{"compound": "VFe4S4", "space_group": "I4/m", "method": "DFT (r2SCAN)", "remark": "doubtful: it includes the strain energy of another functional's geometry", "V5S4–Fe5S4 mixing energy (I4/m endmembers as reference) [meV/atom]": -1.800}